Simulation summary

Calculations on neutral antisite Au on the Ga sublattice in tetragonal Ba5Au2Ga in #140 (32-atom cell, from the pure elements) with r2SCAN+D4+SOC (remark: doubtful: it includes the strain energy of another functional's geometry) yield a defect formation enthalpy ΔHf of -0.63 eV.